formula, symmetry, system, theory, remark, defect formation energy [eV]
HNiOF, "R3m, no. 160", "neutral H vacancy defect (Vac_H), 28-atom cell, from the pure elements", HSE, doubtful: it includes the strain energy of another functional's geometry, 2.92
La₅Ru₃Al₂, "I2₁3, no. 199", "neutral La vacancy defect (Vac_La) (16-fold site), 40-atom cell, from the pure elements", r²SCAN+D3(BJ), -, 3.01